Computed values

Task: estimate the r2SCAN result for Hf3Ru2Cu in P4/mmm.
Answer: min. optical phonon freq. at Γ (imag. as negative) 69.59 cm⁻¹

Q: What does r2SCAN give for GaAlP2 in C2/m (at 2 GPa)?
A: The min. optical phonon freq. at Γ (imag. as negative) is 77.54 cm⁻¹.

Q: What does r2SCAN give for triclinic BaAu2SiTe3Se in P1, no. 1?
A: The min. optical phonon freq. at Γ (imag. as negative) is 19.54 cm⁻¹.

Q: What does r2SCAN give for Mg2CdZn3Se6 in P3m1?
A: The min. optical phonon freq. at Γ (imag. as negative) is 25.17 cm⁻¹, the ⟨ε∞⟩ is 5.561 and the long-wavelength index of refraction (isotropic average) is 2.358.